Simulation summary

With HSE06 on r2SCAN geometries, we obtain for an In atom (bonded to 5 O at 2.06 to 2.41 Å) in amorphous In-Ga-Zn-O (In:Ga:Zn = 4:1:1) (quenched sample no. 5, free of defects) (remark: such values missed their lab check, which had only other elements; a learned potential made the glass; the sign means little, as η is near 1) a QCC C_Q for In-115 of 215 MHz.
Calculations on an In atom (bonded to 6 O; 3.53 Å from the defect) at an O vacancy holding two H (charge 0; as two H on metals; the missing O was bonded to 1 In and 2 Ga; nearest metals Ga at 2.1 Å, In at 2.1 Å, Ga at 2.4 Å, Ga at 3.2 Å and In at 3.7 Å) in amorphous In-Ga-Zn-O (In:Ga:Zn = 3:2:1) with LAK on r2SCAN geometries (remark: such values missed their lab check, which had only other elements; a learned potential made the glass; the sign means little, as η is near 1) yield a QCC C_Q for In-115 of -120 MHz.
With r2SCAN meta-GGA, we obtain for an In atom (bonded to 6 O at 2.10 to 2.26 Å) in amorphous In-Ga oxide (In:Ga = 2:1) (defect-free, quenched sample 4) (remark: such values missed their lab check, which had only other elements; a learned potential made the glass) a QCC C_Q for In-115 of -160 MHz and an EFG asymmetry parameter η of 0.73.
Calculations on an In atom (bonded to 6 O; 3.12 Å from the defect) at interstitial H (charge +1; as a hydroxyl; nearest metals In at 2.5 Å, In at 2.6 Å, In at 2.6 Å, In at 2.8 Å and In at 3.1 Å) in amorphous In-Ga-Zn-O (In:Ga:Zn = 10:1:1) with LAK on r2SCAN geometries (remark: such values missed their lab check, which had only other elements; a learned potential made the glass; includes a lasting rearrangement of the glass; the sign means little, as η is near 1) yield a QCC C_Q for In-115 of -164 MHz.
Calculations on an In atom (bonded to 6 O; 2.95 Å from the defect) at interstitial H (charge -1; as a hydroxyl; nearest metals In at 2.4 Å, In at 2.5 Å, In at 2.6 Å, Zn at 2.6 Å and In at 2.9 Å) in amorphous In-Zn oxide (In:Zn = 2:1) with r2SCAN meta-GGA (remark: such values missed their lab check, which had only other elements; a learned potential made the glass; the structure isn't a minimum in HSE06; it may ionize in a larger cell; metals trap two of the electrons, and in HSE06 such forms are almost never as stable as charge +1; includes a lasting rearrangement of the glass) yield a QCC C_Q for In-115 of 160 MHz and an EFG asymmetry parameter η of 0.71.
With r2SCAN meta-GGA, we obtain for an In atom (bonded to 6 O; 3.47 Å from the defect) at an O vacancy holding two H (charge 0; as two H on metals; the missing O was bonded to 3 In; nearest metals In at 2.0 Å, In at 2.3 Å, In at 2.5 Å, Zn at 2.9 Å and In at 3.4 Å) in amorphous In-Zn oxide (In:Zn = 5:1) (remark: such values missed their lab check, which had only other elements; a learned potential made the glass) a QCC C_Q for In-115 of 184 MHz and an EFG asymmetry parameter η of 0.12.
With HSE06 on r2SCAN geometries, we obtain for an In atom (bonded to 5 O at 2.03 to 2.24 Å) in amorphous In-Ga-Zn-O (In:Ga:Zn = 5:1:3) (quenched sample no. 6, free of defects) (remark: such values missed their lab check, which had only other elements; a learned potential made the glass) a QCC C_Q for In-115 of -341 MHz.
Calculations on an In atom (bonded to 5 O; 3.03 Å from the defect) at an O vacancy holding one H (charge +1; as H on metal; the missing O was bonded to 3 In and 1 Ga; nearest metals In at 2.5 Å, In at 2.5 Å, In at 2.7 Å, Ga at 2.7 Å and In at 3.0 Å) in amorphous In-Ga oxide (In:Ga = 1:1) with r2SCAN meta-GGA (remark: such values missed their lab check, which had only other elements; a learned potential made the glass; includes a lasting rearrangement of the glass) yield a QCC C_Q for In-115 of -125 MHz and an EFG asymmetry parameter η of 0.89.
Calculations on an In atom (bonded to 6 O at 2.14 to 2.32 Å) in amorphous In₂O₃ (quenched sample no. 5, free of defects) with r2SCAN meta-GGA (remark: such values missed their lab check, which had only other elements; a learned potential made the glass) yield a QCC C_Q for In-115 of 74 MHz and an EFG asymmetry parameter η of 0.47.
Calculations on an In atom (bonded to 5 O; 3.96 Å from the defect) at an O vacancy with one H 4.2 Å away (charge -1; as H on metal; the missing O was bonded to 2 In and 2 Zn; the metals nearest to the vacant site are In at 1.6 Å, Zn at 2.0 Å, Zn at 2.5 Å, In at 3.1 Å and Zn at 3.3 Å) in amorphous In-Zn oxide (In:Zn = 1:2) with r2SCAN meta-GGA (remark: such values missed their lab check, which had only other elements; a learned potential made the glass; it may ionize in a larger cell; metals trap two of the electrons, and in HSE06 such forms are almost never as stable as charge +1) yield a QCC C_Q for In-115 of -231 MHz and an EFG asymmetry parameter η of 0.82.
Calculations on an In atom (bonded to 6 O; 3.48 Å from the defect) at interstitial H (charge -1; as a hydroxyl; nearest metals Ga at 2.6 Å, Ga at 2.6 Å, Ga at 2.8 Å, Ga at 3.4 Å and Zn at 3.4 Å) in amorphous In-Ga-Zn-O (In:Ga:Zn = 2:3:1) with r2SCAN meta-GGA (remark: such values missed their lab check, which had only other elements; a learned potential made the glass; it may ionize in a larger cell; metals trap two of the electrons, and in HSE06 such forms are almost never as stable as charge +1) yield a QCC C_Q for In-115 of 206 MHz and an EFG asymmetry parameter η of 0.10.
Calculations on an In atom (bonded to 6 O at 2.11 to 2.34 Å) in amorphous In-Zn mixed oxide with a molar In-to-Zn ratio of 1:1 (quenched sample no. 5, free of defects) with HSE06 on r2SCAN geometries (remark: such values missed their lab check, which had only other elements; a learned potential made the glass) yield a QCC C_Q for In-115 of -88 MHz.
Calculations on an In atom (bonded to 4 O and 1 H; to 5 O without the defect; 2.08 Å from the defect) at an O vacancy holding one H (charge +1; as H on metal; the missing O was bonded to 3 In; nearest metals In at 2.1 Å, In at 2.2 Å, In at 2.6 Å, Ga at 2.7 Å and Ga at 3.2 Å) in amorphous In-Ga-Zn-O (In:Ga:Zn = 2:1:3) with LAK on r2SCAN geometries (remark: such values missed their lab check, which had only other elements; a learned potential made the glass) yield a QCC C_Q for In-115 of 153 MHz.
Calculations on an In atom (bonded to 5 O; 2.86 Å from the defect) at interstitial H (charge +1; as a hydroxyl; nearest metals Zn at 2.2 Å, In at 2.4 Å, In at 2.6 Å, Ga at 2.6 Å and In at 2.9 Å) in amorphous In-Ga-Zn oxide (In:Ga:Zn = 3:1:1) with HSE06 on r2SCAN geometries (remark: such values missed their lab check, which had only other elements; a learned potential made the glass) yield a QCC C_Q for In-115 of 166 MHz.
With r2SCAN meta-GGA, we obtain for an In atom (bonded to 6 O and 1 H; to 6 O without the defect; 1.94 Å from the defect) at interstitial H (charge -1; as H on metal; nearest metals Ga at 1.9 Å, In at 1.9 Å, Ga at 3.0 Å, Ga at 3.2 Å and Ga at 3.5 Å) in amorphous In-Ga oxide (In:Ga = 1:5) (remark: such values missed their lab check, which had only other elements; a learned potential made the glass; usually not the lowest form at this charge; the sign means little, as η is near 1) a QCC C_Q for In-115 of -170 MHz and an EFG asymmetry parameter η of 0.95.
With HSE06 on r2SCAN geometries, we obtain for an In atom (bonded to 6 O; 3.64 Å from the defect) at an O vacancy (charge +2; the missing O was bonded to 3 In and 1 Ga; nearest metals In at 2.1 Å, In at 2.2 Å, In at 2.6 Å, Ga at 2.6 Å and In at 3.6 Å) in amorphous In-Ga mixed oxide with a molar In-to-Ga ratio of 3:1 (remark: such values missed their lab check, which had only other elements; a learned potential made the glass) a QCC C_Q for In-115 of 143 MHz.